Calculated properties

formula & space group & system & functional & remark & result \\
\hline
InGaZnO$_4$ in non-crystalline form & - & one N2 molecule, most stable location in one simulation box, center-to-nearest-atom distance in undisturbed glass: 2.06 Å, shortest contact: N···Zn 2.29 Å & rev-vdW-DF2 on r²SCAN+rVV10 geometries & not checked against measurements; a learned potential made the glass; bonds of the glass change & solution energy (from the free gas, negative if bound) 1.79 eV \\
clean InAs (110) facet & - & reaction PH2C(CH3)3(g) → PHC(CH3)3* + H* (dissociative adsorption; PHC(CH3)3 goes to the In atom and H to the As atom) at two bonded surface atoms (bare In and bare As), in-plane supercell area 1.57 nm² & r²SCAN+rVV10 & - & Bader charge of the reacting As atom at the transition state -0.65 e; Bader charge of the reacting In atom at the transition state 0.80 e; Bader charge of the reacting P atom at the transition state 0.68 e; Bader charge of the reacting H atom at the transition state -0.01 e \\
zinc monoselenide & F$\bar{4}$3m & Fe_Zn at the perfect screw dislocation, b = 1/2⟨110⟩, line direction ⟨110⟩, lowest-energy core structure found, one defect per 16.0 Å of line & r²SCAN & - & distance from Fe to its nearest atom (at the core, charge 0) 2.47 Å; Löwdin charge of Fe (at the core, charge 0) 1.00 e; Hirshfeld moment of Fe (at the core, charge 0) 3.50 μB; distance of its best site from the core's centre (charge 0) 2.7 Å; excess Voronoi volume of its best site in the clean core (charge 0) 0.1 % \\
a-InGaO (In:Ga = 1:2) & - & O atom (bonded to 3 Ga; 2.88 Å from the defect) at an O vacancy holding one H (charge -1; as H on metal; the missing O was bonded to 3 Ga; nearest metals Ga at 1.9 Å, Ga at 2.1 Å, Ga at 2.4 Å, Ga at 2.7 Å and Ga at 3.4 Å) & r²SCAN & not checked against measurements; a learned potential made the glass; it may ionize in a larger cell; metals trap two of the electrons, and in HSE06 such forms are almost never as stable as charge +1; without the cell's charged background, about 0.2 eV higher per unit of positive charge; with the core hole its sign may differ & initial-state O 1s binding-energy shift (relative to its element's mean in the defect-free film) 0.18 eV; initial-state O 1s binding-energy shift (relative to the same atom without the defect) 0.30 eV \\
bond cleavage in CH$_3$CH$_2$I* yielding CH$_3$CHI* and H* on the (111) facet of Ir after preadsorption of 1.9 C5H4Et per nm² & - & slab cell with a surface area of 1.61 nm² & harmonic transition-state theory on optB88-vdW//rev-vdW-DF2 & the same calculation in rev-vdW-DF2 missed its lab check on clean surfaces' barriers; may be too fast, as any rise to the separated fragments isn't counted; a reactant or product has no intact minimum & log10 of the forward rate constant in s⁻¹ (200 °C) 1.5; log10 of the forward rate constant in s⁻¹ (300 °C) 3.4; log10 of the forward rate constant in s⁻¹ (400 °C) 4.8 \\
silanol-terminated SiO$_2$ (α-cristobalite, (101) face) with 4.9 single ≡Si–OH sites per nm² & - & C atom (in C12H14O3Y; bonded to H, 2 C and Y; one of 6 alike) of the adsorbed product of the step O-Y(MeCp)2* + O3 → O-Y(MeCp)(MeCpO3)* (earlier: Y(MeCp)3 binds at O-H and loses MeCp as MeCpH), 0.61 nm⁻² coverage & PBEsol ΔSCF on r²SCAN+rVV10 geometries & its lab check passed, but had no case like this; the product may have lower forms & core-level C 1s binding energy (from the vacuum level of the adsorbate-free surface, calibrated to one measured line) 289.21 eV \\
perovskite NaTaO3 & - & (110) film at +2% biaxial strain, space group Pna21, pseudocubic axes a ≤ b, single domain at 0 K and fixed strain & r²SCAN+rVV10 with PBEsol's Born charges and ε∞ & this method missed its lab check; functionals disagree on how polar it is; the cell is polar, so this may be a frozen ferroelectric's response; the soft mode is very sensitive to the pseudopotentials & permittivity between fields of ±1 MV/cm (normal to the film) 89.1; polarization induced by 1 MV/cm (normal to the film) 7.80 μC/cm²; energy density stored at 1 MV/cm (normal to the film) 3.79 J/cm³ \\
copper dialuminide & I4/mcm & pair of substitutional ruthenium (replacing copper) and interstitial oxygen atoms, θ structure, 96-site cell, d = 3.82 Å, 1 host atom neighbouring both, O with 4 Al neighbours & r²SCAN & - & shortest O-Al distance 1.91 Å \\
gas-phase protolysis NiCp2 + CH3SH → Ni(CH3S)Cp + CpH & - & - & transition-state theory with Eckart tunneling on ωB97M-V//ωB97X-D3(BJ) & this method missed its lab check on rates & log10 of the rate constant in cm³ molecule⁻¹ s⁻¹ (100 °C, high-pressure limit) -24.5; log10 of the rate constant in cm³ molecule⁻¹ s⁻¹ (200 °C, high-pressure limit) -22.2; log10 of the rate constant in cm³ molecule⁻¹ s⁻¹ (300 °C, high-pressure limit) -20.7; log10 of the rate constant in cm³ molecule⁻¹ s⁻¹ (400 °C, high-pressure limit) -19.6 \\
F adsorbed on clean GaAs(110), coverage 5.9 nm⁻² & - & removal of one surface atom as GaF3(g), 1.35 nm² slab cell & HSE06//r²SCAN+rVV10 & not checked against measurements; a rebuilt layer, which a real surface needn't reach; an upper bound & removal energy (at the easiest site found, with any ligands taken from the surface) 4.18 eV \\
N$_2$ adsorbed on Ru(0001) precovered with 3.1 Me-amd per nm² & - & 1.59 nm² cell, Me-amd: N,N'-dimethylacetamidinate & rev-vdW-DF2 & - & net Bader charge on the adsorbate -0.42 e; work function change on adsorption 0.04 eV; highest harmonic wavenumber of the adsorbate 1991 cm-1 \\
titanium(IV) carbide & Fm$\bar{3}$m & solute Sn atoms, Δμ$_i$ ≤ 0 and vacancy E$_f$ ≥ 0 as the only bounds on the rich limits, no limits from other compounds & optB86b-vdW on r²SCAN geometries & the same calculation in r2SCAN missed its lab check & equilibrium activation energy of diffusion by C vacancies, from its most stable site (Ti-rich) 2.88 eV; equilibrium activation energy of diffusion by C vacancies, from its most stable site (C-rich) 5.47 eV \\
zinc-blende SiGe & F-43m & Cu on Si's site, an ordered alloy, charge -1, atom: Si with 4 Ge at 2.37 to 2.41 Å, 3.9 Å from the defect & PBEsol ΔSCF on r²SCAN geometries & such values missed their lab check; the ground state's spin is unsure; one k-point can split like atoms by about 0.3 eV; the frozen core may make Si's shifts 10 to 20% too large; less sure, as charge may have moved towards the hole & core-level Si 2p binding-energy shift (relative to the perfect crystal) -0.42 eV \\
amorphous Si2N2O & - & reaction Si-O + CH3OH → Si-OCH3 + H-O of one molecule with one Si-O bond, at one 1.63 Å bond picked for a low transition state, with the attacked Si bonded to 3 O and 1 N, and the leaving O to 2 Si at an angle of 122° to the bond & transition-state theory on r²SCAN+rVV10 & not checked against measurements; a learned potential made the glass; the attacked bond doesn't fully break; no tunnelling or back reaction & log10 of the prefactor in s⁻¹ (including the zero-point term, 25 °C) 15.2; log10 of the rate constant in s⁻¹ (once the molecule is beside the bond, 400 °C) 9.7; log10 of the rate per bond in s⁻¹ (in equilibrium with the gas at 1 bar, 400 °C) 4.4; log10 of the prefactor in s⁻¹ (including the zero-point term, 400 °C) 14.1; log10 of the rate constant in s⁻¹ (once the molecule is beside the bond, 900 °C) 11.3; log10 of the rate per bond in s⁻¹ (in equilibrium with the gas at 1 bar, 900 °C) 4.2 \\
Si$_3$N$_4$ on polar-face Al$_{0.25}$Ga$_{0.75}$N & - & N atom (bonded to 3 Si at 1.66 to 1.76 Å; 5.3 Å from the defect's centre; 5.4 Å into the amorphous Si3N4 from the interface at the metal face (0001) of Al0.25Ga0.75N) at an N vacancy (charge -1; 3.7 Å into the amorphous Si3N4 from the interface at the N face (000-1) of Al0.25Ga0.75N) in a stack & PBEsol ΔSCF on HSE06 geometries & atoms' shifts narrowly missed their lab check; one small model of the interface; includes this model's interface dipole & core-level N 1s binding-energy shift (relative to the mean line inside the Al0.25Ga0.75N without the defect) 0.30 eV; initial-state part of the N 1s shift (relative to the mean line inside the Al0.25Ga0.75N without the defect) -0.46 eV; final-state (screening) part of the N 1s shift (relative to the mean line inside the Al0.25Ga0.75N without the defect) 0.76 eV \\
Si(001)-(2×1):Cl surface (termination intact outside the sites involved) & - & band of the Si-H stretch of SiH bonded to two Cl and Si (one mode per cell) at the reacting site after the step SiHCl3(g) → SiHCl2* + Cl* (at the two atoms of one dimer (bare Si and bare Si)), 2.4 nm² per periodic cell & GGA-PBEsol & not checked against measurements; the product may have lower forms; rough, from few k-points & infrared intensity (per cell, summed over both in-plane directions) 29 km/mol \\
gallium mononitride & - & Ca$_{\mathrm{Ga}}$–Si$_{\mathrm{Ga}}$ complex, charge 0, C1 symmetry, local vibrational mode: the 4th highest of 9, mostly of atoms other than the defect's Si & r²SCAN & may lie within the host's longitudinal optical band & harmonic wavenumber 761 cm-1; harmonic wavenumber (³⁰Si in place of ²⁸Si at the defect's Si) 759 cm-1 \\
gaseous YCl3(OH2) & - & name: aquatrichloroyttrium & G0W0@ωB97X-D3(BJ)//ωB97X-D3(BJ) & not checked against measurements & binding energy of occupied level 1 (counted from the highest, with levels of like energy grouped) 11.3 eV; binding energy of occupied level 2 (counted from the highest, with levels of like energy grouped) 11.6 eV; binding energy of occupied level 3 (counted from the highest, with levels of like energy grouped) 12.1 eV; binding energy of occupied level 4 (counted from the highest, with levels of like energy grouped) 12.5 eV; binding energy of occupied level 5 (counted from the highest, with levels of like energy grouped) 15.7 eV; binding energy of occupied level 6 (counted from the highest, with levels of like energy grouped) 18.1 eV \\
a-InGaO (In:Ga = 1:1) & - & In atom (bonded to 5 O; 3.20 Å from the defect) at an O vacancy holding two H (charge 0; as two H on metals; the missing O was bonded to 3 Ga; nearest metals Ga at 1.6 Å, Ga at 2.1 Å, Ga at 2.4 Å, In at 3.3 Å and Ga at 3.4 Å) & HSE06 on r²SCAN geometries & such values missed their lab check, which had only other elements; a learned potential made the glass; includes a lasting rearrangement of the glass & quadrupole coupling C_Q of ¹¹⁵In -296 MHz \\
beta-gallium sesquioxide & C2/m & Sn$_{\mathrm{Ga}}$–v$_{\mathrm{Ga}}$ complex, charge -1, spin 1/2, on the Ga site with 4 O at a mean 1.84 Å and the Ga site with 4 O at a mean 1.84 Å, about Cs symmetry, nucleus: Ga with 6 O at 1.93 to 2.11 Å, 1.99 Å from the atom with the most spin, mean of 2 alike & HSE & this charge is never the stable one & quadrupole coupling eQVzz/h of ⁶⁹Ga 10.6 MHz; field-gradient asymmetry η 0.27; net spin on the atom (in its Voronoi cell) -0.007 electrons; net s spin on the atom (in its PAW sphere) -0.005 electrons; net p spin on the atom (in its PAW sphere) -0.008 electrons; net d spin on the atom (in its PAW sphere) 0.001 electrons \\
an Al vacancy near the interface of pseudomorphic Al0.25Ga0.75N on GaN(0001) & - & 6.1 Å into the Al0.25Ga0.75N from interface 2, the N face, (000-1), of GaN against Al0.25Ga0.75N, at a site bonded to 4 N & HSE & one site in one model; this method missed its lab check & vertical level above valence band of GaN (charge -1 to -2) 2.33 eV; relaxation energy after the vertical transition (charge -1 to -2) 0.59 eV; vertical level above valence band of GaN (charge -2 to -1) 1.23 eV; relaxation energy after the vertical transition (charge -2 to -1) 0.51 eV; mass-weighted displacement ΔQ between the charge states (-1/-2) 1.6 amu^½ Å \\
gaseous Si(OEt) & - & name: ethoxosilicon & binary-encounter-Bethe (BEB) theory on Hartree-Fock orbitals with an ωB97M-V threshold & this method missed its lab check & peak total electron-impact ionization cross section 10.4 Å² \\
one H2O molecule on free-standing graphene with a trivacancy & - & at the bottom of the physisorption potential well & r²SCAN+rVV10 & the molecule can also react with the sheet & longest O-H bond length in the molecule 0.967 Å; largest displacement of an atom of the sheet 0.02 Å; net spin moment 1 μB \\
Si–N bond cleavage by H$_3$PO$_4$ together with H$_3$O⁺ in the silicon nitride cluster model Si(NH$_2$)$_2$(OH)-N(SiH$_3$)$_2$ in aqueous solution & - & microsolvated by 3 additional H2O, c(preassociated etchant) = 1 mol/L, associative path & PBE0-D3(BJ)/SMD//B3LYP-D4 & this method missed its lab check; probably overstates the barrier, as another protonated group would leave first; ωB97M-V's Si-N barriers are far below those from measured etch rates & Gibbs energy barrier at 25 °C (largest rise from the reactants or any minimum reached first) 40.4 kJ/mol; log10 of the Eyring rate per bond in s⁻¹ (25 °C, 1 mol/L of preassociated etchant) 5.7 \\